Q: What does an optimally tuned hybrid (PBE-based) give for LuIn4P5S20 (space group C2)?
A: The tuned share of exact exchange at short range is 33.0 % and the spread of the Wannier function that it's tuned on is 2.07 Å².

Task: estimate the an optimally tuned hybrid (PBE-based) result for Na2ZnGeSe4 (space group I-4).
Answer: tuned share of exact exchange at short range 36.0 % and spread of the Wannier function that it's tuned on 2.31 Å²

Task: estimate the an optimally tuned hybrid (PBE-based) result for MgTeSe (space group P213).
Answer: tuned share of exact exchange at short range 32.1 % and spread of the Wannier function that it's tuned on 3.06 Å²

Task: estimate the an optimally tuned hybrid (PBE-based) result for K3Ta3V2O14 (space group P31m).
Answer: tuned share of exact exchange at short range 24.7 % and spread of the Wannier function that it's tuned on 1.13 Å²

Q: What does an optimally tuned hybrid (PBE-based) give for AuScS2 (space group R-3m)?
A: The tuned share of exact exchange at short range is 34.4 % and the spread of the Wannier function that it's tuned on is 1.36 Å².

Q: What does an optimally tuned hybrid (PBE-based) give for Si12O23 (space group P1)?
A: The tuned share of exact exchange at short range is 45.5 % and the spread of the Wannier function that it's tuned on is 6.34 Å².

Q: What does an optimally tuned hybrid (PBE-based) give for Hg2SO4 (space group Pmma)?
A: The tuned share of exact exchange at short range is 49.1 % and the spread of the Wannier function that it's tuned on is 2.54 Å².

Task: estimate the an optimally tuned hybrid (PBE-based) result for delafossite copper aluminum oxide (space group R-3m).
Answer: tuned share of exact exchange at short range 26.1 % and spread of the Wannier function that it's tuned on 0.89 Å²